In6GaAlSb8 [R3m] by r²SCAN (remark: without LO-TO splitting) => highest Γ-point phonon frequency 312 cm⁻¹
Cu4YLa [F-43m] by SevenNet-0 (machine-learned potential) (remark: without LO-TO splitting) => highest Γ-point phonon frequency 161 cm⁻¹
Zn2PtSr [R-3m] by GGA-PBEsol (remark: without LO-TO splitting) => highest Γ-point phonon frequency 193 cm⁻¹
Mo2TiN [P4/nmm] by PET-OMAD-S (machine-learned potential) (remark: without LO-TO splitting) => highest Γ-point phonon frequency 649 cm⁻¹
AuAgRb2S2 [P-6m2] by PET-MAD-S 1.6+D3(BJ) (machine-learned potential) (remark: without LO-TO splitting) => highest Γ-point phonon frequency 222 cm⁻¹
V3B4 [Immm], on the lattice of Mo3B4 by r²SCAN (remark: without LO-TO splitting) => highest Γ-point phonon frequency 726 cm⁻¹
CdHgSeTe [Pm], -0.8% uniaxial strain along [001] by r²SCAN (remark: without LO-TO splitting) => highest Γ-point phonon frequency 173 cm⁻¹
BiCuBa [P-6m2] by LDA (remark: without LO-TO splitting) => highest Γ-point phonon frequency 164 cm⁻¹
BNbO4 [I-4], on the lattice of BVO4 by LDA+U (remark: without LO-TO splitting) => highest Γ-point phonon frequency 1021 cm⁻¹
NbLi3O4 [I4/mmm], pressure: 1.5 GPa by r²SCAN (remark: without LO-TO splitting) => highest Γ-point phonon frequency 701 cm⁻¹
Zr3TiIn2C2 [P3m1] by GGA-PBEsol (remark: without LO-TO splitting) => highest Γ-point phonon frequency 602 cm⁻¹
D022 Al3V by LDA (remark: without LO-TO splitting) => highest Γ-point phonon frequency 396 cm⁻¹
Sc2S [P-3m1], +3.6% [1-100] uniaxial strain by GGA-PBEsol (remark: without LO-TO splitting) => highest Γ-point phonon frequency 347 cm⁻¹
AuMnSc2C [P4/mmm] by MACE-MPA-0 (machine-learned potential) (remark: not the ground state; without LO-TO splitting) => highest Γ-point phonon frequency 561 cm⁻¹
ordered Mg0.5Zn0.5Te [I-42d], (110) biaxial strain, ε = -1% by r²SCAN (remark: without LO-TO splitting) => highest Γ-point phonon frequency 262 cm⁻¹
ordered PbGeS0.5Te1.5 [R3m], (0001) biaxial strain, ε = +2.4% by GGA-PBEsol (remark: without LO-TO splitting) => highest Γ-point phonon frequency 188 cm⁻¹
Sn3Si2C3 [Fmm2], on the lattice of Ge3Si2C3 by GGA-PBEsol (remark: without LO-TO splitting) => highest Γ-point phonon frequency 915 cm⁻¹
CrP [Cmcm] by r²SCAN (remark: without LO-TO splitting) => highest Γ-point phonon frequency 512 cm⁻¹
Hg4SSeTe2 [R3m] by MACE-MPA-0 (machine-learned potential) (remark: without LO-TO splitting) => highest Γ-point phonon frequency 218 cm⁻¹
MnPd7 [Fm-3m] by GGA-PBEsol (remark: not the ground state; without LO-TO splitting) => highest Γ-point phonon frequency 242 cm⁻¹
ordered PbMgS1.5Se0.5 [Pmm2] by WC (remark: without LO-TO splitting) => highest Γ-point phonon frequency 333 cm⁻¹
ZnRh2Mo [I4/mmm] by PET-OMAD-S (machine-learned potential) (remark: without LO-TO splitting) => highest Γ-point phonon frequency 216 cm⁻¹
Ge3Si6C [Cm], +3% uniaxial strain along [001] by GGA-PBEsol (remark: without LO-TO splitting) => highest Γ-point phonon frequency 608 cm⁻¹
IrSr2H5 [I4mm], +3.6% [001] uniaxial strain by r²SCAN (remark: without LO-TO splitting) => highest Γ-point phonon frequency 1992 cm⁻¹
Zn3Pt2Nb [P4/mmm] by GGA-PBEsol (remark: without LO-TO splitting) => highest Γ-point phonon frequency 235 cm⁻¹
cubic ZrMnF6 [Fm-3m], (001) biaxial strain, ε = +1% by HSE06 (remark: without LO-TO splitting) => highest Γ-point phonon frequency 631 cm⁻¹
GeO2 [Pbca] by r²SCAN (remark: without LO-TO splitting) => highest Γ-point phonon frequency 852 cm⁻¹; vs measured: GeO2 (rutile, P42/mnm): highest zone-centre phonon 870 cm⁻¹ (single crystal, B2g, Raman)
AuAgRhSc [Pmmm] by PET-MAD-S 1.6 (machine-learned potential) (remark: without LO-TO splitting) => highest Γ-point phonon frequency 223 cm⁻¹
Al3Rh2Ir [P4/mmm] by GGA-PBEsol (remark: without LO-TO splitting) => highest Γ-point phonon frequency 414 cm⁻¹
Zn2CdSeTe2 [P2], +1.2% [010] uniaxial strain by GGA-PBEsol (remark: without LO-TO splitting) => highest Γ-point phonon frequency 200 cm⁻¹
laitakarite (Bi4Se3) [R-3m], +1% biaxial strain in the (0001) plane by rVV10 (remark: without LO-TO splitting) => highest Γ-point phonon frequency 150 cm⁻¹
ZnCa [Cmcm] by GGA-PBEsol (remark: without LO-TO splitting) => highest Γ-point phonon frequency 187 cm⁻¹